First-principles data

We ran HSE06 on Y$_2$V$_2$O$_7$ (Fd$\bar{3}$m, No. 227) (under 1.5 GPa) and found that its net moment is 0.18 μB per atom.
We ran PBEsol on MnAu$_2$Ag$_6$ (P$\bar{1}$, No. 2) (+2% strain along [100], no Poisson relaxation) and found that its net moment is 0.47 μB per atom.
When Fe$_2$Co$_5$Ni (I4/mmm, No. 139) (-2% uniaxial strain parallel to [001]) is calculated with LDA, the net moment is 1.53 μB per atom.
When Cr$_3$Ge (Fm$\bar{3}$m, No. 225) (+0.5% (111) biaxial strain) is calculated with PBEsol, the net moment is 0.46 μB per atom.